Simulation summary

Task: estimate the r2SCAN+U result for CoMn2Fe3(PO4)6 [P1].
Answer: N_v at 300 K 2.4e+20 cm⁻³, splitting between the top valence band and the next same-spin band 0.05 eV and energy separation between the spin-up and spin-down valence-band maxima 0.01 eV